Computed values

Q: What does rVV10 give for trigonal lithium molybdenum selenide LiMo3Se6 (P-3m1) (remark: doubtful: it includes the strain energy of another functional's geometry)?
A: The formation enthalpy is -0.41 eV atom⁻¹.

Task: estimate the PBEsol result for In5GaN6 (P31m) (remark: doubtful: it includes the strain energy of another functional's geometry).
Answer: formation enthalpy -0.22 eV atom⁻¹

Task: estimate the SevenNet-0 (machine-learned potential) result for trigonal Sn2Ge3C7 (P3m1) (remark: doubtful: it relaxed to a cell whose proportions differ from the given one's by over 8%).
Answer: formation enthalpy 0.99 eV atom⁻¹

Q: What does rSCAN give for cubic magnesium antimonide (Pn-3m) (remark: doubtful: it includes the strain energy of another functional's geometry)?
A: The formation enthalpy is -0.40 eV atom⁻¹.
When Mg3Sb2 (P-3m1) is measured, the formation enthalpy is -68 kcal/mol.

Q: What does PBE give for hexagonal vanadium cobalt germanide V9Co3Ge7 (P-6)?
A: The formation enthalpy is -0.25 eV atom⁻¹.

Q: What does PET-OMat-S (machine-learned potential) give for half-Heusler BiNiMg?
A: The formation enthalpy is -0.18 eV atom⁻¹.

Q: What does LDA give for tetragonal ZrPbO2Se (P4/mmm)?
A: The formation enthalpy is -2.01 eV atom⁻¹.

Q: What does MACE-MPA-0 (machine-learned potential) give for MgSiN2 (P-6m2)?
A: The formation enthalpy is -0.54 eV atom⁻¹.

Q: What does PET-OMat-S (machine-learned potential) give for Hf6MoGa2 (P-62m)?
A: The formation enthalpy is -0.22 eV atom⁻¹.

Q: What does optB86b-vdW give for orthorhombic NbSi2CGe2 (Imm2) (remark: doubtful: it includes the strain energy of another functional's geometry)?
A: The formation enthalpy is 0.26 eV atom⁻¹.

Task: estimate the rev-vdW-DF2 result for monoclinic zirconium platinum selenide ZrPtSe4 (P21/m).
Answer: formation enthalpy -0.84 eV atom⁻¹

Q: What does PBEsol give for cubic nickel oxide Ni3O4 (Fd-3m)?
A: The formation enthalpy is -0.89 eV atom⁻¹.

Q: What does AM05 give for Cu6ZnBi (Pmm2) (remark: doubtful: it includes the strain energy of another functional's geometry)?
A: The formation enthalpy is 0.12 eV atom⁻¹.

Task: estimate the PET-OMat-S (machine-learned potential) result for orthorhombic hafnium titanium osmium arsenide HfTiOs2As2 (Amm2).
Answer: formation enthalpy -0.51 eV atom⁻¹

Task: estimate the rev-vdW-DF2 result for orthorhombic GeSi2C2 (Imm2).
Answer: formation enthalpy 0.58 eV atom⁻¹

Task: estimate the PBE result for cubic Laves phase Zn2Mg (initial space group R32) (remark: doubtful: it includes the strain energy of another functional's geometry).
Answer: formation enthalpy -0.13 eV atom⁻¹
As measured, Zn2Mg (ε) has a formation enthalpy of -32.7 kJ/mol.